According to HSE06, TiIr5 [F-43m] (on the lattice of TiCo5) has a computed E$_{gap}$ of 0.00 eV. According to PBEsol, BaPb$_3$ [R$\bar{3}$m] (+1.6% biaxial strain in the (0001) plane) has a V/N of 33.2 Å³ per atom. According to PBEsol, Y3AlTe6 [R-3] has a V/N of 30.9 Å³ per atom. At the HSE06 level, Ti$_2$Al$_3$Ir$_3$ [R$\bar{3}$m] shows a minimum optical phonon frequency ω$_{min}$ at the Γ point (imaginary modes negative) of 84.21 1/cm. According to PBEsol, Pt2GaSn [Fdd2] has an enthalpy of formation of -0.60 eV/atom. According to HSE06, Rb$_2$LiCrI$_6$ [P$\bar{3}$m1] (-2.25% biaxial strain in the (0001) plane, other dimensions held) has a computed E$_{gap}$ of 1.82 eV. At the r2SCAN+D3(BJ) level, In$_3$GaTe$_2$Se$_2$ [R3m] (+2.4% biaxial strain in the (0001) plane) shows a strain energy per atom of 7.993 meV/atom and a direction-averaged in-plane stress σ$_{ip}$ (positive for tension) of 1.688 GPa. According to r2SCAN+D3(BJ)-ATM+SOC, Ti$_2$HfMoC$_4$ [C2/m] (+0.75% biaxial strain in the (001) plane) has an average DOS within approximately ±0.2 eV of the Fermi level of 0.323 states/eV per atom. According to LDA, La$_4$SnPbO$_{10}$ [P2/m] has a m$_e$* of 0.36 m_e. According to LDA, SnGe$_4$Si$_7$ [Cm] (-3% biaxial strain in the (010) plane, other dimensions held) has a strain energy per atom of 26.46 meV/atom and a direction-averaged in-plane stress σ$_{ip}$ (positive for tension) of -6.886 GPa. According to PBEsol, Ti$_3$Cu$_2$AgS$_8$ [R$\bar{3}$m] has a V/N of 17.6 Å³ per atom. According to MACE-MPA-0 (machine-learned potential), Fe$_5$Pt$_4$Mn [Pmmm] has a minimum optical phonon frequency ω$_{min}$ at the Γ point (imaginary modes negative) of 42.57 1/cm. At the SevenNet-0 (machine-learned potential) level, D019 Fe$_3$Ge [P6$_3$/mmc] (-3.6% biaxial strain in the (0001) plane, other dimensions held) shows a strain energy per atom of 34.30 meV/atom and a direction-averaged in-plane stress σ$_{ip}$ (positive for tension) of -13.89 GPa. At the r²SCAN level, Zr$_4$PSe$_5$ [C2/m] shows an average DOS within approximately ±0.2 eV of the Fermi level of 0.318 states/eV per atom. At the PBEsol level, RhAg6 [I4/mmm] shows an average DOS within approximately ±0.2 eV of the Fermi level of 0.593 states/eV per atom, a spin polarization near the Fermi level of -18.73 % and a maximum atom-resolved spin moment of 0.359 μ_B. According to RPA@PBEsol, CrFe2Ru [I-4m2] (remark: doubtful: it includes the strain energy of another functional's geometry) has an energy difference ΔE with respect to the I4/mmm phase of -9.15 meV/atom.